reaction Ni(CH2CHCH2)Cp(g) + 2 SiH4(g) → NiSi2(s) + CpH(g) + CH3CHCH2(g) + 3 H2(g) / rev-vdW-DF2 (remark: this method missed its lab check, putting depositions too far uphill) / reaction energy without zero-point or thermal corrections -2.41 eV / ΔG_rxn (200 °C, each gas at 1 bar) -3.49 eV / ΔG_rxn (300 °C, each gas at 1 bar) -3.72 eV / ΔG_rxn (400 °C, each gas at 1 bar) -3.96 eV
Mo substituted at the Ta position in non-crystalline Ta50C25N25, mean over sites / r²SCAN (remark: not checked against measurements; a learned potential made the glass; sites were chosen for an easy hop of the host's atom) / dopant–vacancy pair binding energy, adjacent Ta vacancy, positive if attractive -0.19 eV
a-In–Ga–Zn–O with cation ratio In:Ga:Zn = 1:1:2, H atom (of a hydroxyl; nearest O at 1.033 and 1.51 Å; its O has Ga at 1.88 Å (which has 4 O), Zn at 2.03 Å (3 O), In at 2.30 Å (6 O)) at interstitial H (charge -1; as a hydroxyl; nearest metals Ga at 2.3 Å, Zn at 2.4 Å, Zn at 2.5 Å, Ga at 2.6 Å and In at 2.8 Å) / HSE06 on r2SCAN geometries (remark: such values missed their lab check, which had only other elements; a learned potential made the glass; metals trap two of the electrons, and in HSE06 such forms are almost never as stable as charge +1; includes a lasting rearrangement of the glass) / ²H quadrupole coupling C_Q (eQV_zz/h) 0.128 MHz / asymmetry parameter of the nuclear quadrupole interaction 0.04
amorphous Si3N4 surface with 4.3 NH2 nm⁻² and 4.3 NH nm⁻², MoO2Cl2 adsorbed on a full inhibitor layer of dichlorodimethylsilane (bound by SiMe2Cl2 + H* → SiC2H6Cl* + HCl; 2.6 per nm²), 1.16 nm² cell, gas at 10 Pa / transition-state theory on optB88-vdW//r2SCAN+rVV10 (remark: not checked against measurements; one patch of a glass that a learned potential made; the slab has a lower form; with estimated vibrations) / log10 θ_eq of the intact molecule at 400 °C, neglecting reactions -9.0
NH2NH(ads) → NH2N(ads) + H(ads) on the Ru(10-11) surface / rev-vdW-DF2 (remark: not checked against measurements) / surface reaction energy ΔE, each adsorbate in its own cell -0.09 eV
Al7BN8 in Cm, no. 8, zinc interstitial (Zn_i), an ordered alloy / r2SCAN with HSE06 band edges (remark: a lower state may be missing; the guest may have taken a host atom's site; such peaks were too low in GaN) / luminescence band maximum for radiative capture of a hole by the defect with charge +1 1.48 eV
bilayer of WSSe (S-W-Se from the bottom) sliding from AbA BaB to AbA CbC stacking, sites lettered from the bottom, anions in capitals / r2SCAN+rVV10 / in-plane lattice parameter a constrained to the monolayer value 3.237 Å
a-In–Ga–Zn–O with cation ratio In:Ga:Zn = 2:3:1, Zn atom (bonded to 5 O; 3.86 Å from the defect) at an O vacancy holding one H (charge -1; as H on metal; the missing O was bonded to 1 In, 2 Ga and 1 Zn; nearest metals Zn at 1.5 Å, Ga at 1.8 Å, Ga at 2.1 Å, Zn at 2.6 Å and In at 3.6 Å) / HSE06 on r2SCAN geometries (remark: such values missed their lab check; a learned potential made the glass; metals trap two of the electrons, and in HSE06 such forms are almost never as stable as charge +1; the sign means little, as η is near 1) / C_Q(⁶⁷Zn) 19.0 MHz
PdH in Fm-3m, r2SCAN structure / r2SCAN + Boltzmann transport with a constant mean free path (remark: not checked against measurements; the lattice has imaginary phonons at 295 K in one or more functionals) / three-axis-averaged transverse orbital Δρ/ρ(0) at Bℓ = 100 T nm (ℓ the mean free path) 0.036 % / three-axis-averaged transverse orbital Δρ/ρ(0) at Bℓ = 1000 T nm (ℓ the mean free path) 2.9 % / longitudinal orbital magnetoresistance Δρ/ρ at Bℓ = 100 T nm, averaged over three axes 0.091 % / longitudinal orbital magnetoresistance Δρ/ρ at Bℓ = 1000 T nm, averaged over three axes 8.1 %
rutile (titanium dioxide), copper replacing titanium (Cu_Ti), charge +2, spin 5/2, about C1 symmetry, nucleus: O with 3 Ti at 1.92 to 2.09 Å, 3.49 Å from the atom with the most spin, mean of 2 alike / HSE06 (remark: a lower, rearranged state exists) / smallest-magnitude principal value of the ¹⁷O hyperfine tensor -0.36 MHz / intermediate-magnitude principal value of the ¹⁷O hyperfine tensor -3.56 MHz / largest-magnitude principal value of the ¹⁷O hyperfine tensor -4.31 MHz / core contribution to the ¹⁷O Fermi contact term 1.90 MHz
cleavage of the Si–N bond by aqueous F⁻ in the Si(OH)3-N(CH3)2 cluster model of SiCN, 3 further explicit waters, etchant at 1 mol/L, associative path / ωB97M-V/C-PCM//B3LYP-D4 (remark: this method missed its lab check; ωB97M-V's Si-N barriers are far below those from measured etch rates) / Gibbs energy of activation at 25 °C taken as the largest increase from the reactants or any preceding minimum 51.8 kJ/mol / common logarithm of the transition-state theory (TST) rate per bond per second in 1 molar etchant at 25 °C 3.7
corundum (alumina), aluminum vacancy (V_Al), charge +3, spin 2, about C1 symmetry, nucleus: O with 4 Al at 1.87 to 1.99 Å, 2.31 Å from the atom with the most spin / HSE06 (remark: a lower, rearranged state exists; the state is in doubt; the ground state is unsure) / spin-up minus spin-down p occupation in the atom's PAW sphere 0.119 electrons
decomposition of chemisorbed or physisorbed CO2 to surface-bound CO and O on Co/Si-terminated CoSi2(110) / rev-vdW-DF2 / r(C···O) of the scissile bond in the transition structure 1.57 Å / magnitude of the TS imaginary frequency with the slab atoms held fixed 356 cm⁻¹ / q_ads(TS), net Bader charge -1.27 e / zero-point vibrational energy correction to the forward reaction barrier -0.06 eV
the reaction CH3O* → CH3* + O* on Sc/Si-terminated ScSi(010) (axes c < a < b) / RPBE//rev-vdW-DF2 (remark: not checked against measurements; the program warned about an electronic state) / surface reaction energy ΔE, each adsorbate in its own cell -0.73 eV
gaseous Ge(dmamp)2, name: bis(1-dimethylamino-2-methyl-2-propoxo)germanium / ωB97M-V//ωB97X-D3(BJ) (remark: the ion is at best metastable) / Ge 4p character of the added electron's orbital after structural rearrangement of the anion 86 % / O 2p character of the added electron's orbital after structural rearrangement of the anion 8 % / RMS orbital radius r_rms of the additional electron in the rearranged negative ion 2.1 Å
reaction of Si(NH2)3–NHBH2 (model compound for SiBN) with HF and the H3O⁺ ion that cleaves the Si–N linkage in water, 3 further explicit waters, etchant at 1 mol/L, its parts already together, associative path / ωB97M-V/C-PCM//B3LYP-D4 (remark: this method missed its lab check; in ωB97M-V/SMD it lies below a neighboring minimum, so is no barrier from that side) / Gibbs free energy of the second transition state (H transfer) relative to the separated reactants at 25 °C -46.5 kJ/mol
purple plague in Fm-3m, no. 225, bound F–vacancy pair, with the vacancy on the Al site,, F next to 1 Al, including the vacancy's formation, F taken from F2 gas, removed Al referred to the pure element / PBEsol on rescaled r2SCAN geometries (remark: not checked against measurements) / solution energy without ZPE correction -0.61 eV
gaseous Ru(cod)(CO)3, cod: 1,5-cyclooctadiene / PBE0-D3(BJ) / electric dipole moment 3.56 D / HOMO energy level -5.94 eV / calculated HOMO/LUMO gap, ΔE(H-L) 5.27 eV / zero-point correction 548.2 kJ/mol / standard molar entropy at 298 K 506 J/(mol K)
interstitial H near the interface of SiO2 with the polar 4H-SiC faces, (0001) and (000-1), 1.5 Å into the amorphous SiO2 from interface 2, the C face, (000-1), of 4H-SiC against SiO2, bonded to 2 O at charge +1, bonded to 1 O at charge -1 / HISS (remark: one site in one model; includes a wider rearrangement of the stack; the H stays a proton, with its electrons on the stack's own atoms; not converged with the cell's size; its depth differs with its charge; the same calculation in HSE06 missed its lab check) / U_eff (q = 0) -0.53 eV
polar orthorhombic (Pca21) ZrO2 with Al on 6.25% of the cation sites, compensating vacancies on 1.56% of the O sites and uncompensated vacancies on 1.56% of the O sites, stress-free, one quasi-random Zr30Al2O62 cell / PBEsol (remark: not checked against measurements) / mean static relative permittivity at constant strain 28.4 / average high-frequency dielectric constant ε_∞ 5.70 / ε_11^S (static, a = long axis) 22.9 / strain-clamped static dielectric constant ε_bb 29.1 / static dielectric tensor component ε_33 at fixed strain, with 3 along the polar axis c 33.2
HCN adsorbed on the Ir (111) facet / optB88-vdW//rev-vdW-DF2 (remark: the same calculation in rev-vdW-DF2 missed its lab check on binding energies) / adsorption free energy in the harmonic approximation at 200 °C and 10 Pa -0.02 eV / adsorption free energy in the harmonic approximation at 300 °C and 10 Pa 0.23 eV / adsorption free energy in the harmonic approximation at 400 °C and 10 Pa 0.49 eV
gas-phase ion-pair formation e⁻ + ZnEt(OSiMe3) → Zn(OSiMe3)⁻ + C2H5⁺ + e⁻ / ωB97M-V//ωB97X-D3(BJ) (remark: not checked against measurements) / E_th (thermochemical, 0 K) 9.04 eV
the reaction MoO2I* → MoOI* + O* on Mo(110) precovered with 6.2 O per nm², 1.12 nm² cell / harmonic transition-state theory on r2SCAN+rVV10//rev-vdW-DF2 (remark: the same calculation in rev-vdW-DF2 missed its lab check on clean surfaces' barriers; the layer rearranges into a higher form than its reference, and a lower one may exist) / log10 k_fwd (s⁻¹) at 200 °C 9.4 / log10 k_fwd (s⁻¹) at 300 °C 10.0 / log10 k_fwd (s⁻¹) at 400 °C 10.4 / log10 k_b (s⁻¹ per site, unit coverages) at 300 °C 2.9
[La(SO4)(H2O)7]+ in water, capped square antiprismatic, singlet, ligand bound by 2 sulfuryl O; ligand, in any protonation state: sulfate / B3LYP-D4/C-PCM with no outer waters / shortest bond length from La to the ligand's sulfuryl O 2.600 Å / longest bond length from La to the ligand's sulfuryl O 2.607 Å / distance from La to the nearest coordinated water oxygen 2.637 Å / longest La–O(aqua) distance 2.683 Å
SiO2(101) (α-cristobalite, single SiOH: 4.9 nm⁻²), Hf atom (bonded to 4 O, and to O of the surface) of intact adsorbed Hf(OEt)4, coverage 0.61 per nm² / PBEsol ΔSCF on r2SCAN+rVV10 geometries (remark: not checked against measurements; at best metastable, as a reacted form is lower; less sure for a transition metal in a compound) / core-level Hf 4f7/2 binding-energy shift (relative to Hf bonded to 4 O in gaseous Hf(OEt)4) 0.15 eV
a free-standing (111) film of 5 cation layers cut from rhombohedral (R3) HfO2, indexed on a 5.1 × 5.1 × 5.1 Å cell, with 1 × (F⁻ added on the positive face and O replaced by F on the negative face) per 44 Å² cell / r2SCAN+rVV10 (remark: not checked against measurements; it may have no barrier to the lower form; only metastable) / effective coordination number in cation layer 1, counted from the positively polarized surface 5.9 / effective coordination number in cation layer 2, counted from the positively polarized surface 6.8 / effective coordination number in cation layer 3, counted from the positively polarized surface 6.7 / effective coordination number in cation layer 4, counted from the positively polarized surface 6.8 / effective coordination number in cation layer 5, counted from the positively polarized surface 6.0
amorphous InGaZnO4 of low density (4.75 g/cm³), Zn atom (bonded to 3 O; to 4 O without the defect; 2.45 Å from the defect) at an O vacancy holding two H (charge +2; as one H on metal and a hydroxyl; the missing O was bonded to 1 Ga and 2 Zn; nearest metals Ga at 1.8 Å, Zn at 2.5 Å, Zn at 2.8 Å, In at 3.1 Å and Ga at 3.7 Å) / r²SCAN (remark: not checked against measurements; a learned potential made the glass; without the cell's charged background, about 0.2 eV higher per unit of positive charge; with the core hole its sign may differ) / initial-state Zn 1s binding energy relative to the average for zinc in the defect-free film 0.94 eV / Zn 1s binding energy shift without final-state effects, relative to the same atom in the absence of the defect 1.10 eV
potassium–tellurium neutral-atom pair in isolation, lowest electronic state found, the interaction energy over the bare nuclei's repulsion / scalar-relativistic r2SCAN (remark: not checked against measurements) / interatomic screening function at 0.25 Å separation 0.179 / interatomic screening function at 0.3 Å separation 0.142 / interatomic screening function at 0.35 Å separation 0.111 / interatomic screening function at 0.4 Å separation 0.0896 / interatomic screening function at 0.45 Å separation 0.0734 / interatomic screening function at 0.5 Å separation 0.0612
nitrogen incorporated in place of oxygen in an amorphous In-Ga-O network (In-to-Ga ratio of 1 to 2), at an O site originally bonded to Ga at 1.94 Å, Ga at 1.97 Å, In at 2.19 Å, Fermi level at the conduction band minimum, against ½N2 and ½O2 / HISS (remark: a learned potential made the glass; not checked against measurements, and a related check on crystals missed; a single hole may be bound too weakly; one site in one model) / E_f (q = 0) 4.78 eV
bare (-111) surface of monoclinic ZrO2, Zr atom (in C6H18N3Zr; bonded to 3 N, and to 3 O of the surface) of reacted Zr(NMe2)4 (split into C6H18N3Zr (on O and Zr) and C2H6N (on Zr)), coverage 0.75 per nm² / r2SCAN ΔSCF on r2SCAN+rVV10 geometries (remark: its lab check passed, but had no case like this; other products may be lower; less sure for a transition metal in a compound) / Zr 3d5/2 BE shift from the substrate signal -0.57 eV / Zr 3d5/2 XPS shift due to initial-state effects, measured from the substrate's own peak -0.49 eV / final-state relaxation term in BE(Zr 3d5/2) − BE(substrate Zr 3d5/2) -0.08 eV
a regular Al-O bond near the interface of Al2O3 on GaN(0001), 1.6 Å into the amorphous Al2O3 from interface 1, the Ga face, (0001), of GaN against Al2O3, total charge 0, reaction: Al-O + H2O → Al-OH + H-O / r2SCAN + transition-state theory with a kT/h prefactor (remark: one path at one site in one model; the bonds that change differ from those named; a higher saddle may be missing; more than one step, with one saddle converged; not checked against measurements) / log10(k_f/s⁻¹) with zero-point energy correction at 125 °C -0.2 / log10(k_f/s⁻¹) with zero-point energy correction at 400 °C 5.4 / log10 k_r (s⁻¹, ZPE-corrected, T = 125 °C) 6.0 / log10 k_r (s⁻¹, ZPE-corrected, T = 400 °C) 9.1
CH2N(ads) → HCN(ads) + H(ads) on the Co(0001) surface / r2SCAN+rVV10//rev-vdW-DF2 (remark: not checked against measurements) / surface reaction energy ΔE, each adsorbate in its own cell -0.38 eV